Relaxed structures from a DFT study of Co substituting for Al at the coincidence interface of Al-terminated θ-CuAl2(001) with Ti(0001)

They can include metastable forms and reference structures, such as a clean host or a free molecule. Learned potentials proposed many of the starting structures, and made any amorphous part.

A periodic cell (Al59CoCu30Ti60, net moment 1.4 μB), relaxed in r2SCAN with the first 33 atoms held:
150
Lattice="6.0007 6.0007 0 -12.0015 6.0007 0 -1.7239 -0.3663 21.6312" pbc="T T T"
Cu -4.832 5.656 0.276
Al -7.832 8.625 0.277
Al -4.163 10.399 0.41
Al -1.536 2.36 0.466
Ti 0.922 6.165 18.392
Ti -7.492 8.605 18.368
Ti -3.84 4.972 18.502
Ti -0.301 1.353 18.566
Ti -6.139 2.636 18.611
Ti 3.599 5.186 18.623
Ti -8.747 3.722 18.656
Ti -0.957 4.064 18.813
Ti -9.323 6.45 18.86
Ti -4.796 7.582 18.874
Ti 1.766 3.114 19.14
Ti -6.548 5.341 19.232
Ti -2.065 6.854 19.246
Ti -3.009 1.9 19.301
Ti -5.499 10.45 19.293
Cu -2.578 4.207 20.701
Cu 0.561 7.338 20.675
Cu -8.02 9.751 20.707
Al -4.906 3.702 20.839
Cu -11.01 6.674 20.825
Al 1.985 5.353 20.946
Al -6.831 7.6 20.859
Al -1.377 0.163 21.082
Al -0.518 2.738 21.098
Al -9.131 5.097 21.092
Al -7.426 2.849 21.201
Al -4.099 6.186 21.247
Cu -3.94 8.69 21.194
Al -0.828 5.589 21.53
Cu -3.775 7.762 1.337
Cu -6.844 10.813 1.311
Cu -0.925 4.777 1.416
Cu 2.137 7.659 1.402
Cu -9.985 7.752 1.388
Cu -6.697 4.485 1.481
Al -7.827 6.64 2.369
Al -5.91 8.627 2.459
Al -2.908 3.735 2.635
Al 3.088 3.773 2.6
Al -1.872 6.75 2.634
Al -2.782 9.695 2.619
Al 0.099 2.726 2.652
Al -10.781 5.65 2.668
Al -4.788 5.708 2.737
Al 1.139 5.687 2.666
Al 4.192 6.721 2.655
Al 0.126 8.576 2.716
Cu -6.821 10.656 3.731
Cu -3.831 1.701 3.812
Cu -6.837 4.721 3.841
Cu -0.884 4.729 3.828
Cu -9.825 7.677 3.756
Cu -3.858 7.758 3.821
Al 0.096 0.715 4.945
Al 3.111 5.605 4.943
Al -7.782 8.623 4.924
Al -1.783 2.67 4.992
Al -4.76 3.771 5.021
Al 1.196 3.76 4.966
Al -8.859 5.642 4.975
Al -5.868 6.777 5.032
Al 0.104 6.758 5.019
Al -4.811 9.734 4.992
Al -2.892 5.723 5.074
Al -1.79 8.652 5.055
Cu -9.835 7.668 6.134
Cu -3.804 1.707 6.192
Cu -6.802 4.679 6.227
Cu -0.877 4.717 6.236
Cu -6.831 10.64 6.168
Cu -3.805 7.77 6.283
Al -1.766 0.657 7.216
Al 0.114 2.637 7.23
Al 1.294 5.547 7.285
Al -10.768 5.575 7.269
Al -7.729 6.745 7.331
Al 0.107 8.509 7.336
Al -8.802 9.642 7.342
Al -2.998 3.817 7.418
Al -4.832 5.83 7.371
Al -5.818 8.684 7.506
Al -2.761 9.713 7.485
Al -2.029 6.526 7.72
Cu -9.876 7.525 8.528
Cu -3.667 1.563 8.571
Cu -6.582 4.616 8.682
Cu -0.715 4.623 8.665
Cu -6.772 10.7 8.704
Cu -3.787 7.798 8.936
Al -0.42 1.209 9.432
Co -3.861 5.243 9.496
Al 1.242 3.482 9.641
Al 3.111 5.411 9.64
Al -8.532 5.742 9.743
Al 0.435 6.557 9.653
Al -1.482 8.524 9.656
Al -7.963 8.595 9.71
Al -4.591 10.163 9.668
Al -2.271 3.227 9.92
Al -5.844 6.73 9.871
Al -4.907 3.181 10.043
Ti -2.065 5.993 10.764
Ti -10.32 7.387 11.304
Ti -3.411 1.188 11.553
Ti -6.844 4.446 11.586
Ti -6.629 11.65 11.564
Ti -3.277 8.416 11.658
Ti -6.014 9.042 11.692
Ti 0.483 4.924 11.782
Ti -7.65 7.069 11.956
Ti -0.861 2.39 12.091
Ti -0.128 7.622 12.113
Ti -8.84 9.76 12.079
Ti -3.413 3.953 12.213
Ti -9.609 4.911 12.175
Ti -4.715 6.205 12.305
Ti -2.217 6.944 13.802
Ti 3.762 5.68 13.901
Ti -5.648 3.42 14.016
Ti 1.357 3.353 14.043
Ti -1.111 4.51 13.993
Ti -9.472 6.901 14.038
Ti -3.188 2.243 14.143
Ti -4.609 8.16 14.127
Ti -5.701 10.617 14.052
Ti -6.844 5.826 14.165
Ti -8.356 3.624 14.308
Ti 1.135 6.059 14.263
Ti -7.307 8.484 14.418
Ti -0.135 1.211 14.508
Ti -3.68 4.914 14.788
Ti -0.347 7.558 15.98
Ti -8.755 9.945 16.125
Ti -9.879 5.078 16.246
Ti -1.51 2.752 16.399
Ti -5.146 6.368 16.414
Ti 2.923 6.588 16.462
Ti -6.697 4.184 16.568
Ti 0.668 4.251 16.578
Ti -12.557 5.423 16.633
Ti -1.768 5.434 16.647
Ti -7.773 6.653 16.604
Ti -10.274 7.736 16.601
Ti -5.459 9.007 16.605
Ti -4.195 2.996 16.718
Ti -2.948 7.878 16.663

A periodic cell (Al59CoCu30Ti60, net moment 0.6 μB), relaxed in r2SCAN with the first 33 atoms held:
150
Lattice="6.0007 6.0007 0 -12.0015 6.0007 0 -1.7239 -0.3663 21.6312" pbc="T T T"
Cu -4.832 5.656 0.276
Al -7.832 8.625 0.277
Al -4.163 10.399 0.41
Al -1.536 2.36 0.466
Ti 0.922 6.165 18.392
Ti -7.492 8.605 18.368
Ti -3.84 4.972 18.502
Ti -0.301 1.353 18.566
Ti -6.139 2.636 18.611
Ti 3.599 5.186 18.623
Ti -8.747 3.722 18.656
Ti -0.957 4.064 18.813
Ti -9.323 6.45 18.86
Ti -4.796 7.582 18.874
Ti 1.766 3.114 19.14
Ti -6.548 5.341 19.232
Ti -2.065 6.854 19.246
Ti -3.009 1.9 19.301
Ti -5.499 10.45 19.293
Cu -2.578 4.207 20.701
Cu 0.561 7.338 20.675
Cu -8.02 9.751 20.707
Al -4.906 3.702 20.839
Cu -11.01 6.674 20.825
Al 1.985 5.353 20.946
Al -6.831 7.6 20.859
Al -1.377 0.163 21.082
Al -0.518 2.738 21.098
Al -9.131 5.097 21.092
Al -7.426 2.849 21.201
Al -4.099 6.186 21.247
Cu -3.94 8.69 21.194
Al -0.828 5.589 21.53
Cu -3.82 7.809 1.304
Cu -6.87 10.858 1.3
Cu -0.998 4.819 1.392
Cu -10.018 7.784 1.389
Cu 2.042 7.752 1.388
Cu -6.721 4.515 1.488
Al -7.892 6.677 2.365
Al -5.978 8.69 2.446
Al 0.045 2.77 2.648
Al -2.999 3.805 2.587
Al 3.027 3.839 2.562
Al -1.949 6.793 2.583
Al 4.114 6.769 2.628
Al -2.826 9.742 2.598
Al -10.815 5.706 2.66
Al 1.077 5.74 2.652
Al -4.898 5.787 2.723
Al 0.031 8.601 2.729
Cu -6.884 10.737 3.714
Cu -3.897 1.764 3.797
Cu -6.932 4.792 3.849
Cu -0.955 4.781 3.785
Cu -9.891 7.762 3.765
Cu -3.957 7.838 3.76
Al -3.042 5.746 4.917
Al 3.034 5.686 4.942
Al -7.883 8.745 4.94
Al 0.04 0.814 4.952
Al -1.869 2.735 4.97
Al -4.876 3.812 4.995
Al 1.117 3.861 4.976
Al -8.946 5.754 5.011
Al 0.041 6.827 5.005
Al -6.005 6.869 5.006
Al -1.886 8.753 5.012
Al -4.869 9.85 4.965
Cu -6.889 10.765 6.137
Cu -3.911 1.738 6.187
Cu -0.973 4.814 6.174
Cu -9.936 7.795 6.164
Cu -3.964 7.851 6.179
Cu -6.912 4.783 6.254
Al -1.919 6.93 7.113
Al -1.816 0.789 7.183
Al -0.007 2.797 7.256
Al 3.086 3.797 7.302
Al -3.057 3.879 7.301
Al -4.931 5.849 7.349
Al -5.883 2.727 7.356
Al -10.874 5.774 7.395
Al -7.875 6.856 7.373
Al -5.954 8.769 7.41
Al 1.067 5.738 7.506
Al -2.872 9.813 7.519
Cu -3.67 1.647 8.582
Cu -1.139 5.124 8.593
Cu -10.017 7.869 8.619
Cu -6.893 10.819 8.637
Cu -6.784 4.676 8.738
Cu -3.855 7.835 8.679
Al -0.45 1.207 9.482
Al 2.928 5.265 9.642
Al -1.27 7.723 9.554
Al -3.516 5.622 9.711
Al -8.882 5.804 9.683
Al -4.784 9.983 9.672
Al -2.217 3.261 9.805
Al 0.567 3.754 9.752
Al -5.951 6.842 9.818
Al -7.915 8.739 9.786
Al -5.002 3.122 9.947
Co 0.738 6.268 10.022
Ti -1.379 5.467 11.317
Ti -3.242 1.268 11.405
Ti -10.327 7.728 11.377
Ti -3.191 8.133 11.438
Ti -7.047 4.237 11.462
Ti -6.722 11.55 11.523
Ti -7.796 6.92 11.89
Ti -5.931 8.86 11.88
Ti 1.276 4.931 11.973
Ti -0.852 2.531 12.065
Ti -3.547 3.908 12.105
Ti -9.824 4.888 12.142
Ti 0.07 7.623 12.082
Ti -4.824 6.141 12.336
Ti -8.456 9.573 12.377
Ti -2.073 7 13.867
Ti -0.977 4.521 13.993
Ti 3.779 5.713 13.971
Ti -3.152 2.242 14.105
Ti 1.464 3.313 14.122
Ti -5.62 3.414 14.056
Ti -8.334 3.634 14.142
Ti -6.839 5.767 14.137
Ti -9.422 6.858 14.059
Ti -4.489 8.127 14.142
Ti -5.752 10.566 14.079
Ti -0.074 1.179 14.434
Ti 1.162 6.073 14.412
Ti -7.177 8.342 14.522
Ti -3.581 4.914 14.691
Ti -0.292 7.552 16.031
Ti -8.669 9.93 16.108
Ti -9.837 5.031 16.193
Ti -1.447 2.752 16.328
Ti -5.101 6.349 16.36
Ti -3.016 0.598 16.499
Ti -6.684 4.163 16.566
Ti 0.732 4.226 16.625
Ti -1.737 5.422 16.628
Ti -7.73 6.594 16.638
Ti -10.228 7.707 16.613
Ti -5.406 8.994 16.645
Ti -4.155 3.011 16.692
Ti -12.501 5.416 16.669
Ti -2.91 7.896 16.669

A periodic cell (Al59CoCu30Ti60, net moment 2.2 μB), relaxed in r2SCAN with the first 33 atoms held:
150
Lattice="6.0007 6.0007 0 -12.0015 6.0007 0 -1.7239 -0.3663 21.6312" pbc="T T T"
Cu -4.832 5.656 0.276
Al -7.832 8.625 0.277
Al -4.163 10.399 0.41
Al -1.536 2.36 0.466
Ti 0.922 6.165 18.392
Ti -7.492 8.605 18.368
Ti -3.84 4.972 18.502
Ti -0.301 1.353 18.566
Ti -6.139 2.636 18.611
Ti 3.599 5.186 18.623
Ti -8.747 3.722 18.656
Ti -0.957 4.064 18.813
Ti -9.323 6.45 18.86
Ti -4.796 7.582 18.874
Ti 1.766 3.114 19.14
Ti -6.548 5.341 19.232
Ti -2.065 6.854 19.246
Ti -3.009 1.9 19.301
Ti -5.499 10.45 19.293
Cu -2.578 4.207 20.701
Cu 0.561 7.338 20.675
Cu -8.02 9.751 20.707
Al -4.906 3.702 20.839
Cu -11.01 6.674 20.825
Al 1.985 5.353 20.946
Al -6.831 7.6 20.859
Al -1.377 0.163 21.082
Al -0.518 2.738 21.098
Al -9.131 5.097 21.092
Al -7.426 2.849 21.201
Al -4.099 6.186 21.247
Cu -3.94 8.69 21.194
Al -0.828 5.589 21.53
Cu -3.786 7.77 1.32
Cu -6.843 10.812 1.314
Cu -0.925 4.769 1.4
Cu -9.983 7.75 1.393
Cu 2.123 7.67 1.4
Cu -6.7 4.486 1.487
Al -7.834 6.642 2.381
Al -5.92 8.631 2.461
Al 0.098 2.717 2.649
Al -2.921 3.741 2.617
Al 3.086 3.773 2.604
Al -1.883 6.746 2.594
Al 4.186 6.72 2.645
Al -2.785 9.696 2.614
Al -10.781 5.652 2.674
Al -4.811 5.71 2.725
Al 1.136 5.689 2.658
Al 0.11 8.572 2.724
Cu -6.822 10.664 3.736
Cu -3.835 1.702 3.808
Cu -0.883 4.73 3.792
Cu -9.828 7.676 3.771
Cu -3.868 7.76 3.792
Cu -6.847 4.72 3.854
Al 3.114 5.607 4.943
Al -7.806 8.652 4.944
Al 0.106 0.713 4.967
Al -1.778 2.657 4.958
Al -4.788 3.745 5.038
Al 1.203 3.764 4.957
Al -8.866 5.653 5.002
Al -2.908 5.702 4.994
Al -5.902 6.802 4.999
Al 0.107 6.778 5.024
Al -4.802 9.747 4.989
Al -1.79 8.662 5.051
Cu -3.806 1.687 6.192
Cu -6.818 4.702 6.246
Cu -0.857 4.722 6.177
Cu -9.85 7.68 6.159
Cu -3.81 7.757 6.238
Cu -6.823 10.652 6.18
Al -1.764 0.654 7.206
Al 0.093 2.668 7.233
Al -2.91 3.802 7.307
Al 1.277 5.567 7.298
Al -4.805 5.776 7.257
Al 3.181 3.667 7.363
Al -10.769 5.579 7.362
Al -7.751 6.772 7.363
Al -1.734 6.785 7.382
Al -5.816 8.686 7.445
Al -2.75 9.691 7.499
Al -5.677 2.699 7.557
Cu -3.601 1.567 8.596
Cu -0.836 4.761 8.613
Cu -9.926 7.595 8.56
Cu -6.614 4.712 8.721
Cu -6.778 10.698 8.733
Cu -3.713 7.617 8.815
Al -0.525 1.23 9.458
Al 1.054 3.547 9.649
Al -1.441 8.418 9.646
Al -4.175 5.173 9.736
Al 3.1 5.368 9.726
Al -8.669 5.724 9.725
Al 0.507 6.552 9.719
Al -4.604 9.941 9.665
Al -5.992 7.014 9.816
Al -8.063 8.683 9.778
Al -2.368 3.26 9.87
Co -5.09 2.953 10.132
Ti -1.837 5.751 11.141
Ti -10.376 7.473 11.339
Ti -6.694 4.444 11.415
Ti -3.391 1.252 11.536
Ti -12.536 5.723 11.632
Ti -3.293 8.218 11.567
Ti -6.044 9.06 11.804
Ti 0.834 4.967 11.885
Ti -7.769 7.038 11.943
Ti -0.884 2.572 12.039
Ti -3.659 3.907 12.097
Ti -0.135 7.636 12.113
Ti -9.653 4.847 12.162
Ti -8.726 9.704 12.239
Ti -4.823 6.252 12.36
Ti -1.061 4.576 13.941
Ti 3.777 5.714 13.924
Ti -2.178 7.003 13.895
Ti -9.486 6.877 14.037
Ti -3.17 2.27 14.146
Ti 1.368 3.345 14.099
Ti -5.654 3.414 14.065
Ti -6.868 5.807 14.147
Ti -4.577 8.181 14.138
Ti -5.717 10.62 14.09
Ti -8.355 3.638 14.277
Ti 1.17 6.077 14.35
Ti -0.141 1.227 14.434
Ti -7.278 8.435 14.449
Ti -3.627 4.9 14.723
Ti -0.326 7.561 16.021
Ti -8.727 9.955 16.105
Ti -9.864 5.069 16.254
Ti -1.485 2.773 16.356
Ti -5.126 6.369 16.363
Ti -3.045 0.606 16.486
Ti -6.694 4.187 16.578
Ti 0.692 4.249 16.602
Ti -12.536 5.436 16.649
Ti -1.762 5.436 16.634
Ti -7.76 6.639 16.611
Ti -10.268 7.733 16.601
Ti -5.45 9.01 16.628
Ti -4.184 3.01 16.708
Ti -2.939 7.888 16.678

A periodic cell (Al59CoCu30Ti60, net moment 0.3 μB), relaxed in r2SCAN with the first 33 atoms held:
150
Lattice="6.0007 6.0007 0 -12.0015 6.0007 0 -1.7239 -0.3663 21.6312" pbc="T T T"
Cu -4.832 5.656 0.276
Al -7.832 8.625 0.277
Al -4.163 10.399 0.41
Al -1.536 2.36 0.466
Ti 0.922 6.165 18.392
Ti -7.492 8.605 18.368
Ti -3.84 4.972 18.502
Ti -0.301 1.353 18.566
Ti -6.139 2.636 18.611
Ti 3.599 5.186 18.623
Ti -8.747 3.722 18.656
Ti -0.957 4.064 18.813
Ti -9.323 6.45 18.86
Ti -4.796 7.582 18.874
Ti 1.766 3.114 19.14
Ti -6.548 5.341 19.232
Ti -2.065 6.854 19.246
Ti -3.009 1.9 19.301
Ti -5.499 10.45 19.293
Cu -2.578 4.207 20.701
Cu 0.561 7.338 20.675
Cu -8.02 9.751 20.707
Al -4.906 3.702 20.839
Cu -11.01 6.674 20.825
Al 1.985 5.353 20.946
Al -6.831 7.6 20.859
Al -1.377 0.163 21.082
Al -0.518 2.738 21.098
Al -9.131 5.097 21.092
Al -7.426 2.849 21.201
Al -4.099 6.186 21.247
Cu -3.94 8.69 21.194
Al -0.828 5.589 21.53
Cu -3.826 7.807 1.319
Cu -6.888 10.852 1.301
Cu -1.03 4.83 1.392
Cu -10.027 7.782 1.388
Cu 2.032 7.755 1.382
Cu -6.741 4.511 1.492
Al -7.906 6.674 2.376
Al -5.986 8.682 2.457
Al 0.029 2.772 2.641
Al -3.023 3.805 2.589
Al 3.001 3.84 2.562
Al -1.97 6.795 2.615
Al 4.1 6.769 2.627
Al -2.847 9.736 2.629
Al -10.838 5.705 2.657
Al 1.046 5.75 2.652
Al -4.914 5.785 2.734
Al 0.018 8.607 2.734
Cu -6.903 10.728 3.714
Cu -3.917 1.764 3.785
Cu -0.986 4.777 3.784
Cu -9.915 7.755 3.766
Cu -3.972 7.826 3.79
Cu -6.945 4.773 3.862
Al 3.023 5.676 4.928
Al -7.904 8.731 4.927
Al 0.018 0.795 4.951
Al -1.886 2.721 4.96
Al -4.899 3.809 5.021
Al 1.094 3.834 4.957
Al -8.967 5.734 4.995
Al -3.045 5.775 4.993
Al -0.015 6.846 4.997
Al -6.024 6.856 5.016
Al -4.893 9.83 4.971
Al -1.929 8.738 5.091
Cu -6.904 10.744 6.144
Cu -3.934 1.737 6.165
Cu -1.001 4.82 6.16
Cu -9.959 7.765 6.168
Cu -3.986 7.84 6.23
Cu -6.947 4.762 6.264
Al -1.843 0.768 7.2
Al -0.041 2.773 7.255
Al 3.116 3.736 7.328
Al -3.092 3.85 7.282
Al 1.155 5.617 7.255
Al -10.804 5.674 7.346
Al -4.975 5.837 7.347
Al -5.951 2.65 7.392
Al -7.897 6.819 7.368
Al -2.003 6.9 7.391
Al -5.981 8.752 7.442
Al -2.754 9.632 7.712
Cu -3.747 1.619 8.548
Cu -1.116 4.95 8.545
Cu -10.023 7.822 8.605
Cu -6.901 10.813 8.641
Cu -6.779 4.645 8.752
Cu -4.002 7.816 8.791
Al -0.39 1.154 9.476
Co -1.35 8.157 9.518
Al 2.903 5.276 9.617
Al -3.555 5.553 9.638
Al -8.834 5.861 9.73
Al -4.764 10.106 9.664
Al -2.243 3.175 9.795
Al 0.577 3.669 9.76
Al 0.447 6.48 9.761
Al -6.06 6.775 9.807
Al -7.945 8.738 9.803
Al -5.086 3.128 9.996
Ti -2.95 8.21 11.28
Ti -1.515 5.495 11.372
Ti -10.343 7.736 11.415
Ti -3.296 1.237 11.457
Ti -7.047 4.324 11.476
Ti -6.753 11.528 11.517
Ti -5.841 8.858 11.8
Ti 1.213 4.96 11.948
Ti -7.774 7.008 11.94
Ti -0.87 2.481 12.057
Ti -3.543 3.893 12.082
Ti -9.788 4.927 12.152
Ti -0.012 7.548 12.18
Ti -4.744 6.158 12.264
Ti -8.448 9.62 12.392
Ti -2.093 6.988 13.891
Ti -5.606 3.414 14.017
Ti -0.959 4.519 13.991
Ti 3.814 5.742 13.981
Ti -3.15 2.243 14.132
Ti 1.481 3.304 14.11
Ti -8.31 3.632 14.121
Ti -6.788 5.773 14.119
Ti -9.377 6.859 14.095
Ti -4.488 8.135 14.112
Ti -5.731 10.566 14.06
Ti -0.031 1.18 14.435
Ti 1.199 6.045 14.418
Ti -7.153 8.356 14.517
Ti -3.57 4.9 14.671
Ti -0.28 7.56 16.01
Ti -8.658 9.934 16.096
Ti -9.824 5.025 16.188
Ti -1.435 2.751 16.324
Ti -5.076 6.354 16.356
Ti -3.006 0.602 16.512
Ti -6.667 4.164 16.55
Ti 0.742 4.22 16.624
Ti -1.728 5.426 16.625
Ti -7.71 6.589 16.643
Ti -10.207 7.704 16.62
Ti -5.396 8.994 16.637
Ti -4.145 3.011 16.696
Ti -12.489 5.418 16.668
Ti -2.897 7.9 16.666

A periodic cell (Al59CoCu30Ti60, net moment 2.7 μB), relaxed in r2SCAN with the first 33 atoms held:
150
Lattice="6.0007 6.0007 0 -12.0015 6.0007 0 -1.7239 -0.3663 21.6312" pbc="T T T"
Cu -4.832 5.656 0.276
Al -7.832 8.625 0.277
Al -4.163 10.399 0.41
Al -1.536 2.36 0.466
Ti 0.922 6.165 18.392
Ti -7.492 8.605 18.368
Ti -3.84 4.972 18.502
Ti -0.301 1.353 18.566
Ti -6.139 2.636 18.611
Ti 3.599 5.186 18.623
Ti -8.747 3.722 18.656
Ti -0.957 4.064 18.813
Ti -9.323 6.45 18.86
Ti -4.796 7.582 18.874
Ti 1.766 3.114 19.14
Ti -6.548 5.341 19.232
Ti -2.065 6.854 19.246
Ti -3.009 1.9 19.301
Ti -5.499 10.45 19.293
Cu -2.578 4.207 20.701
Cu 0.561 7.338 20.675
Cu -8.02 9.751 20.707
Al -4.906 3.702 20.839
Cu -11.01 6.674 20.825
Al 1.985 5.353 20.946
Al -6.831 7.6 20.859
Al -1.377 0.163 21.082
Al -0.518 2.738 21.098
Al -9.131 5.097 21.092
Al -7.426 2.849 21.201
Al -4.099 6.186 21.247
Cu -3.94 8.69 21.194
Al -0.828 5.589 21.53
Cu -3.815 7.804 1.304
Cu -6.861 10.855 1.301
Cu -0.986 4.818 1.395
Cu -10.01 7.783 1.395
Cu 2.051 7.752 1.387
Cu -6.713 4.512 1.485
Al -7.882 6.676 2.37
Al -5.966 8.681 2.444
Al 0.051 2.764 2.647
Al -2.98 3.796 2.599
Al 3.041 3.828 2.572
Al 1.094 5.736 2.647
Al -1.938 6.794 2.584
Al 4.126 6.764 2.626
Al -2.81 9.733 2.596
Al -10.799 5.696 2.666
Al -4.876 5.776 2.721
Al 0.05 8.606 2.735
Cu -6.865 10.728 3.713
Cu -3.88 1.759 3.796
Cu -6.91 4.784 3.844
Cu -0.937 4.781 3.786
Cu -9.88 7.75 3.779
Cu -3.943 7.826 3.762
Al 0.06 0.809 4.948
Al -3.01 5.745 4.943
Al 3.043 5.658 4.91
Al -7.862 8.724 4.944
Al -1.859 2.741 4.984
Al -4.832 3.814 5.013
Al 1.126 3.825 4.968
Al -8.927 5.746 5.015
Al 0.05 6.837 4.989
Al -5.98 6.854 5.004
Al -1.872 8.741 5.014
Al -4.846 9.839 4.963
Cu -6.858 10.74 6.139
Cu -3.882 1.743 6.194
Cu -6.893 4.775 6.236
Cu -0.959 4.804 6.166
Cu -9.921 7.779 6.196
Cu -3.938 7.831 6.178
Al -1.766 0.777 7.079
Al -1.891 6.913 7.183
Al -5.856 2.709 7.335
Al 0.025 2.805 7.3
Al 3.159 3.748 7.326
Al 1.21 5.635 7.281
Al -4.885 5.794 7.327
Al -10.874 5.789 7.449
Al -7.859 6.836 7.381
Al -5.938 8.756 7.408
Al -2.942 3.773 7.506
Al -2.88 9.814 7.473
Cu -3.542 1.573 8.615
Cu -1.041 5.071 8.553
Cu -6.774 4.664 8.707
Cu -3.867 7.811 8.666
Cu -10.028 7.872 8.671
Cu -6.86 10.843 8.655
Al -1.004 1.387 9.524
Al -1.428 8.164 9.541
Al 2.969 5.165 9.72
Al -3.448 5.602 9.659
Al -8.872 5.767 9.681
Al -7.862 8.691 9.748
Al -4.759 9.935 9.677
Al 0.64 6.441 9.787
Al -5.921 6.783 9.847
Al -4.889 3.235 9.898
Al 0.403 3.663 9.855
Co -2.376 3.448 9.983
Ti -1.393 5.492 11.328
Ti -3.231 1.301 11.385
Ti -10.424 7.667 11.393
Ti -7.011 4.297 11.478
Ti -3.234 8.08 11.484
Ti -6.628 11.583 11.501
Ti -7.843 6.952 11.882
Ti -5.949 8.835 11.877
Ti 1.265 5 12.005
Ti -0.959 2.608 12.057
Ti -3.503 3.946 12.074
Ti -9.792 4.843 12.15
Ti 0.005 7.674 12.121
Ti -8.487 9.595 12.329
Ti -4.863 6.15 12.378
Ti -2.092 7 13.898
Ti -0.987 4.549 14.02
Ti 3.786 5.713 13.951
Ti -3.177 2.227 14.099
Ti 1.448 3.31 14.102
Ti -5.616 3.427 14.067
Ti -6.865 5.775 14.14
Ti -9.439 6.85 14.055
Ti -5.75 10.57 14.071
Ti -8.34 3.627 14.188
Ti -4.505 8.134 14.162
Ti -0.08 1.186 14.387
Ti 1.159 6.075 14.438
Ti -7.201 8.358 14.5
Ti -3.579 4.895 14.703
Ti -0.3 7.559 16.039
Ti -8.68 9.933 16.1
Ti -9.85 5.039 16.21
Ti -1.45 2.752 16.316
Ti -5.109 6.35 16.355
Ti -3.018 0.598 16.496
Ti -6.686 4.17 16.578
Ti 0.728 4.224 16.626
Ti -1.743 5.423 16.638
Ti -7.739 6.603 16.633
Ti -10.239 7.711 16.604
Ti -5.421 8.999 16.646
Ti -4.156 3.006 16.698
Ti -12.511 5.427 16.654
Ti -2.92 7.895 16.678

A periodic cell (Al59CoCu30Ti60, net moment 1.1 μB), relaxed in r2SCAN with the first 33 atoms held:
150
Lattice="6.0007 6.0007 0 -12.0015 6.0007 0 -1.7239 -0.3663 21.6312" pbc="T T T"
Cu -4.832 5.656 0.276
Al -7.832 8.625 0.277
Al -4.163 10.399 0.41
Al -1.536 2.36 0.466
Ti 0.922 6.165 18.392
Ti -7.492 8.605 18.368
Ti -3.84 4.972 18.502
Ti -0.301 1.353 18.566
Ti -6.139 2.636 18.611
Ti 3.599 5.186 18.623
Ti -8.747 3.722 18.656
Ti -0.957 4.064 18.813
Ti -9.323 6.45 18.86
Ti -4.796 7.582 18.874
Ti 1.766 3.114 19.14
Ti -6.548 5.341 19.232
Ti -2.065 6.854 19.246
Ti -3.009 1.9 19.301
Ti -5.499 10.45 19.293
Cu -2.578 4.207 20.701
Cu 0.561 7.338 20.675
Cu -8.02 9.751 20.707
Al -4.906 3.702 20.839
Cu -11.01 6.674 20.825
Al 1.985 5.353 20.946
Al -6.831 7.6 20.859
Al -1.377 0.163 21.082
Al -0.518 2.738 21.098
Al -9.131 5.097 21.092
Al -7.426 2.849 21.201
Al -4.099 6.186 21.247
Cu -3.94 8.69 21.194
Al -0.828 5.589 21.53
Cu -3.787 7.788 1.295
Cu -6.821 10.826 1.335
Cu -0.895 4.771 1.395
Cu 2.133 7.672 1.386
Cu -9.966 7.768 1.425
Cu -6.691 4.508 1.481
Al -7.844 6.654 2.38
Al -5.929 8.658 2.462
Al -2.912 3.76 2.582
Al 3.122 3.773 2.645
Al 1.175 5.681 2.649
Al -1.881 6.765 2.554
Al -2.791 9.729 2.587
Al 0.117 2.725 2.67
Al -10.766 5.684 2.695
Al -4.831 5.74 2.724
Al 4.202 6.728 2.659
Al 0.109 8.581 2.68
Cu -3.895 7.797 3.739
Cu -3.828 1.732 3.774
Cu -6.869 4.758 3.843
Cu -0.871 4.751 3.773
Cu -9.816 7.709 3.844
Cu -6.803 10.692 3.786
Al -1.76 2.681 4.939
Al -2.942 5.722 4.913
Al 0.109 6.812 4.949
Al -1.802 8.683 4.941
Al -4.806 3.791 4.978
Al 1.211 3.783 5
Al 3.122 5.641 4.957
Al -5.937 6.827 5.017
Al -7.813 8.699 5.049
Al -4.792 9.798 4.988
Al 0.149 0.739 5.051
Al -8.855 5.727 5.067
Cu -3.831 1.747 6.14
Cu -0.859 4.784 6.142
Cu -6.818 4.748 6.249
Cu -3.888 7.767 6.159
Cu -6.794 10.717 6.244
Cu -9.863 7.717 6.292
Al -1.758 0.782 7.18
Al -2.913 3.864 7.243
Al 1.278 5.651 7.235
Al -1.832 6.891 7.167
Al -2.859 9.773 7.174
Al 0.078 2.775 7.336
Al -4.815 5.74 7.313
Al -5.815 2.727 7.387
Al 3.177 3.695 7.424
Al -5.915 8.695 7.45
Al -10.819 5.696 7.626
Al -7.943 6.696 7.648
Cu -3.663 1.775 8.523
Cu -0.946 5.031 8.53
Cu -3.838 7.89 8.674
Cu -6.902 4.635 8.784
Cu -9.984 7.736 8.815
Cu -6.779 10.697 8.786
Al -0.583 1.238 9.55
Al 3.074 5.552 9.467
Al -5.935 6.829 9.535
Al -1.399 8.015 9.585
Al -3.327 5.725 9.701
Al -2.175 3.347 9.804
Al 0.709 3.723 9.809
Al -9.238 4.087 9.754
Al 0.712 6.447 9.791
Al -4.963 3.365 9.99
Al -8.272 9.068 10.052
Co -10.89 5.708 10.223
Ti -8.185 6.471 10.94
Ti -5.58 9.055 11.042
Ti -3.285 1.419 11.363
Ti -1.143 5.418 11.378
Ti -10.43 7.735 11.526
Ti -7.134 4.087 11.584
Ti -3.144 7.892 11.569
Ti -6.94 11.459 11.55
Ti 1.834 4.908 11.915
Ti -0.941 2.534 12.124
Ti -3.41 4.09 12.103
Ti -5.187 6.187 12.129
Ti 0.014 7.622 12.151
Ti -9.89 4.831 12.254
Ti -7.94 8.952 12.651
Ti 3.718 5.585 13.944
Ti -2.102 6.975 13.946
Ti -5.647 3.455 14.015
Ti -1.025 4.492 14.046
Ti -7.007 5.82 13.955
Ti -4.653 8.149 13.958
Ti -3.172 2.228 14.069
Ti 1.499 3.327 14.067
Ti -9.418 6.887 14.075
Ti -5.844 10.509 14.098
Ti -8.398 3.579 14.3
Ti -0.073 1.147 14.443
Ti 1.112 6.08 14.354
Ti -3.684 4.979 14.656
Ti -7.163 8.276 14.934
Ti -0.301 7.553 16.026
Ti -9.918 5.081 16.195
Ti -8.734 9.929 16.193
Ti -1.474 2.722 16.331
Ti -5.152 6.365 16.331
Ti -3.066 0.597 16.47
Ti -6.672 4.146 16.526
Ti 0.684 4.238 16.588
Ti -1.784 5.406 16.61
Ti -10.26 7.722 16.618
Ti -4.16 3.032 16.654
Ti -12.554 5.419 16.667
Ti -7.772 6.503 16.712
Ti -2.921 7.864 16.653
Ti -5.367 9.031 16.702
